{"compound": "a-SiO₂ with 4.1 surface OH sites per nm²", "system": "band of the Si-O stretch of OH bonded to Si (mixed with the antisymmetric Si-O stretch of O bonded to two Si; the lower in wavenumber of 2 such; one mode per cell) at the reacting site after the step O-H* + O-Si(nPr)Cl2* → (O)2Si(nPr)Cl* + HCl (earlier: Si(nPr)Cl3 binds at O-H and loses Cl as HCl), 1.5 nm² surface cell", "method": "r2SCAN+rVV10", "remark": "one small patch, and a learned potential made the glass; the product may have lower forms", "bond length averaged over the stretching bonds [angstrom]": 1.612, "longitudinal interatomic force constant (Cartesian IFC) of the bond [eV/Å²]": 29.4, "relative contribution of the named vibration to the band [%]": 63}